DFT results

Task: estimate the r2SCAN result for the (100) ScCoC₂ surface [P4/nmm] (15.0 Å film).
Answer: surface energy 2.38 J/m²

Task: estimate the r2SCAN result for Ta₃Mo₅ [R3m].
Answer: average DOS within approximately ±0.4 eV of the Fermi level 0.567 states/eV per atom

Q: What does vdW-DF-C09 give for Al₂PAs [P-6m2]?
A: The average DOS within approximately ±0.4 eV of the Fermi level is 0.208 states/eV per atom.

Task: estimate the PBEsol result for a neutral C-site vacancy (V_C) (site 3 of 3) in Hf₇TiC₈ [C2/m] (32-atom cell, from the pure elements).
Answer: E_form 1.36 eV

Q: What does rVV10 give for Se-site As (As_Se) (site 6 of 6) in TaW₃Se₆Te₂ [P3m1] (1 in 18)?
A: The substitutional energy is 1.26 eV.

Q: What does HSE12s give for the (100) Mg₂B surface [C2/m] (10.8 Å film) (remark: doubtful: it includes the strain energy of another functional's geometry)?
A: The surface energy is 1.14 J/m².

Task: estimate the HSE06 result for the (001) Rb₂Te₅ surface [C2/m] (10.2 Å film).
Answer: IP 3.68 eV

Task: estimate the HSE06 result for the (110) surface of La3ScZn4 [P4/mmm] (7.4 Å film) (remark: doubtful: it includes the strain energy of another functional's geometry).
Answer: surface energy 0.85 J/m²

Q: What does OFR2 give for P substituting for As (site 3 of 5) in In4Al4As5Sb3 [Cm] (1 in 10) (remark: doubtful: it includes the strain energy of another functional's geometry)?
A: The substitutional energy is -0.02 eV.

Q: What does HSE06 give for the (110) HgSe surface [Pmn2₁] (7.8 Å film)?
A: The electron affinity is 4.39 eV.

Q: What does r2SCAN give for Hf₃Zr₂CN₄ [C2/m]?
A: The lattice parameter a is 5.610 Å, the unit-cell edge length b is 3.237 Å and the c lattice constant is 13.34 Å.

Task: estimate the HSEsol result for the (100) SrCaCr₂O₈ surface [I-4m2] (7.4 Å film).
Answer: theoretical direct band gap 4.242 eV

Q: What does PET-OMAD-S (machine-learned potential) give for Pt₅Ag₆ [C2/m]?
A: The G_Hill is 51.71 GPa, the modulus of elasticity (Hill average) is 140.7 GPa, the Poisson's ratio (Hill) is 0.361, the aggregate compressional wave velocity V_P is 3.912 km s⁻¹, the polycrystalline transverse sound velocity is 1.826 km s⁻¹ and the Debye temperature from elastic constants is 244.0 K.

Task: estimate the r2SCAN result for Mn₂PtCu [F222] (remark: not the ground state).
Answer: bulk modulus 141 GPa

Task: estimate the PBEsol result for the (010) surface of CaMg5Pt6 [Cmmm] (12.7 Å film).
Answer: E_vac − E_F 4.06 eV

Q: What does GAM give for a neutral Rh-site vacancy (V_Rh) (next to 6 Mg and 2 Sn) in Mg₅Rh₆Sn [C2/m] (36-atom cell)?
A: The average DOS within approximately ±0.4 eV of the Fermi level is 0.504 states/eV per atom.

Q: What does MACE-MPA-0 (machine-learned potential) give for Tl₅AgO₂S [P4/mmm]?
A: The enthalpy of formation is -0.31 eV atom⁻¹.

Q: What does r2SCAN+SOC give for the (10-10) Sc₂Au₄ZnGa surface [R-3m] (6.6 Å film)?
A: The E_vac − E_F is 4.02 eV.

Q: What does r2SCAN+rVV10 give for the (110) RhPdZnGa surface [P4mm] (10.7 Å film)?
A: The theoretical bandgap energy is 0.00 eV.

Task: estimate the r2SCAN result for a neutral Rh-site vacancy (V_Rh) (10-fold site) in La₃Rh₉B₂Ge [P-3m1] (30-atom cell, from the pure elements).
Answer: E_form 0.22 eV

Q: What does r2SCAN+rVV10 give for Na-site Pb (Pb_Na) in NaBaGaF₆ [P312] (1 in 6)?
A: The net spin magnetization integrated over the cell is 1 μB and the highest spin moment of any atom is 0.186 μB.

Task: estimate the SG4 result for a neutral Si-site vacancy (V_Si) in Sc₂Zn₃Si [Fmmm] (36-atom cell).
Answer: average DOS within approximately ±0.4 eV of the Fermi level 0.579 states/eV per atom

Q: What does SevenNet-0 (machine-learned potential) give for Cu₄Al₃GaTe₈ [C2]?
A: The enthalpy of formation is -0.36 eV atom⁻¹.

Measurements on LiNbO3 (R3c) find an optical gap of 3.85 eV (single crystal, congruent composition, absorption edge at 322 nm).
Q: What does r2SCAN give for ilmenite LiNbO₃?
A: The theoretical largest energy gap near the Fermi level is 4.396 eV and the theoretical E_LUMO − E_HOMO is 4.396 eV.

Q: What does optPBE-vdW give for vanadium-site Al (Al_V) in MoVTe₄ [P-3m1] (1 in 6) (remark: doubtful: the moment doesn't fit the electron count, so bands are partly filled on this k-mesh)?
A: The net spin magnetization integrated over the cell is 5.062 μB and the highest spin moment of any atom is 1.096 μB.

Task: estimate the HSE06 result for the (0001) Sr₃IrN₃ surface [P6₃/m] (13.1 Å film).
Answer: E_vac − E_F 2.91 eV

Task: estimate the PBEsol result for Pt-site Ag (Ag_Pt) in La₈RuIrPt₂ [P2/m] (1 in 8).
Answer: average DOS within approximately ±0.4 eV of the Fermi level 1.056 states/eV per atom

Task: estimate the r2SCAN result for vanadium-site In (In_V) in NbVO₅ [Pnma] (1 in 4) (remark: doubtful: the moment doesn't fit the electron count, so bands are partly filled on this k-mesh).
Answer: net spin magnetization integrated over the cell 1.5 μB and highest spin moment of any atom 0.564 μB

Task: estimate the PBEsol+DMFT result for the (0001) FeCu₂Al₄ surface [R-3m] (6.6 Å film).
Answer: largest lasting magnetic moment of any d shell in the paramagnetic regime 0.521 μB, largest equal-time local magnetic moment of any d shell 1.686 μB and m*/m_band 1.440

Q: What does r2SCAN give for a neutral Cu-on-Si antisite (Cu_Si) (site 1 of 2) in Cu₂Si [P-62m] (27-atom cell, Cu-rich)?
A: The E_form is -0.49 eV.

Q: What does r2SCAN+rVV10 give for a neutral Te-site vacancy (V_Te) (site 5 of 6) in a sheet of Bi₅SbSe₃Te₆ (30-atom cell) (remark: doubtful)?
A: The IP is 4.90 eV.

Q: What does PBEsol+D3(BJ) give for the (100) surface of Ag2AlBSe4 [I-4] (14.4 Å film) (remark: doubtful: it includes the strain energy of another functional's geometry)?
A: The surface energy is 0.90 J/m².